Calculated properties

An O atom (bonded to 1 In and 2 Ga; 3.25 Å from the defect) at an O vacancy holding one H (charge +1; as H on metal; the missing O was bonded to 3 In and 1 Ga; nearest metals Ga at 1.9 Å, In at 2.1 Å, In at 2.3 Å, In at 2.7 Å and In at 3.6 Å) in non-crystalline In-Ga oxide of metal composition In:Ga = 1:2 was studied in HSE06 on r2SCAN geometries (remark: such values missed their lab check; a learned potential made the glass), where its quadrupole coupling C_Q of ¹⁷O equals 4.65 MHz.

dissociation of adsorbed HCOOH into adsorbed HCO and OH on Ru(0001) with 1.3 cyclopentadienyl (Cp) per nm² already adsorbed (1.59 nm² cell) was studied in RPBE//rev-vdW-DF2, where its activation barrier from the adsorbed reactant equals 0.51 eV.

Within ωB97X-D3(BJ), the gas-phase ligand exchange WH2(O)F2 + SiH4 → WH3(O)F + SiH3F is found to have a W-F distance (reacting bond in the first reactant) of 1.87 Å, a W-F Mayer bond order (reacting bond in the first reactant) of 0.96, a Hirshfeld charge on the W in the first reactant of 0.80 e, a Si-H distance (reacting bond in the second reactant) of 1.48 Å, a Si-H Mayer bond order (reacting bond in the second reactant) of 0.96 and a Hirshfeld charge on the Si in the second reactant of 0.29 e.

A pair made of a B dopant on a Si site and a F interstitial defect (B(Si)–Fᵢ) in 4H-SiC (P6₃mc, no. 186) (4H polytype, charge -1, spin 1/2, on the quasi-cubic site of Si, about C1 symmetry, nucleus: C with 4 Si at 1.83 to 1.90 Å, 2.57 Å from the atom with the most spin) was studied in r2SCAN on HSE06 geometries (remark: this charge is never the stable one), where its net spin on the atom (in its Voronoi cell) equals 0.035 electrons.

Si-doped wurtzite Zn₀.₆₇Mg₀.₃₃O with Si on 2.08% of cation sites and charge-compensating vacancies on 2.08% of cation sites (stress-free, one quasi-random Zn30Mg16SiO48 cell, uniform polarization reversal through the layered hexagonal structure) was studied in r2SCAN (remark: not checked against measurements), where its switching barrier equals 52.2 meV per formula unit, its energy of the reversed state relative to the start, with the dopants left in place equals 1.0 meV per formula unit and its spontaneous polarization (half the charge switched along c) equals 81.7 μC/cm².

Within rev-vdW-DF2//r2SCAN+rVV10, the ligand transfer F* + NbCl5 → Cl* + NbFCl4, which hands Cl to a top Al atom (originally bonded to 6 F) on α-AlF3(01-12) at its sixfold site (1.92 nm² cell) (remark: r2SCAN+rVV10 missed its lab check on barriers; a higher saddle may lie on the way; a lower path may exist; a more strongly bound state lies off this path) is found to have an overall barrier (largest rise from any state to a later one, desorption included) of 1.59 eV.

the aqueous oxidation of the Ge-Si bond in GeH₂(OH)-SiH₃, a cluster model of SiGe, by peracetic acid with HF (3 further explicit waters, etchant at 1 mol/L, its parts already together, multistep oxidation) was studied in B3LYP-D4/C-PCM (remark: this method missed its lab check; ωB97M-V's barriers for Ge and SiGe are far above those from measured etch rates), where its Gibbs energy rise at 25 °C (between the two points that set ωB97M-V's barrier) equals 63.3 kJ/mol.

Within HISS, substitutional Ag (Ag(C)) in cubic diamond (C) (net spin 2 μB at charge +1 and 3 μB at charge 0) (remark: the spin is unsure; such values missed their lab check) is found to have a relaxation energy (charge +1, from the geometry of charge 0) of 0.18 eV, a Huang Rhys factor (charge +1, from the geometry of charge 0) of 4.9, an effective phonon energy (charge +1, along the +1/0 configuration coordinate) of 36 meV, a relaxation energy (charge 0, from the geometry of charge +1) of 0.16 eV, a Huang Rhys factor (charge 0, from the geometry of charge +1) of 4.8 and an effective phonon energy (charge 0, along the +1/0 configuration coordinate) of 33 meV.

A pair made of a Ga dopant on a Si site and a Mg dopant on a Si site (Ga(Si)–Mg(Si)) in α-quartz SiO₂ (charge 0, spin 1/2, about C1 symmetry, nucleus: Si with 4 O at 1.56 to 1.66 Å, 4.26 Å from the atom with the most spin) was studied in r2SCAN on HSE06 geometries, where its net spin on the atom (in its Voronoi cell) equals 0.000 electrons.

Within r2SCAN-D4//ωB97X-D3(BJ), the gas-phase dissociative electron attachment e⁻ + SiCl3(hfac) → SiCl3 + hfac⁻ (hfac: hexafluoroacetylacetonato) (remark: not checked against measurements) is found to have a thermochemical threshold energy at 0 K of -0.10 eV.

Within r2SCAN on HSE06 geometries, a pair made of a S dopant on a P site and the Ga vacancy (S(P)–V(Ga)) in 3C-GaP (charge -1, spin 1/2, about Cs symmetry, nucleus: Ga with 4 P at 2.34 to 2.38 Å, 2.34 Å from the atom with the most spin, mean of 2 alike) (remark: the isotropic part lacks core polarization; in a test radical the isotropic part was over 25% off the all-electron value) is found to have an isotropic ⁶⁹Ga hyperfine coupling a of -34.3 MHz and an axial ⁶⁹Ga hyperfine coupling b (A∥ = a + 2b) of 0.91 MHz.

An As dopant on an In site (As(In)) in ZB InP (charge +1, spin 1/2, about Td symmetry, nucleus: In with 4 P at 2.56 Å, 4.97 Å from the atom with the most spin, mean of 12 alike) was studied in HSE06 (remark: the isotropic part lacks core polarization), where its principal ¹¹⁵In hyperfine value (smallest in size) equals -3.76 MHz, its principal ¹¹⁵In hyperfine value (middle in size) equals -3.83 MHz and its principal ¹¹⁵In hyperfine value (largest in size) equals -4.17 MHz.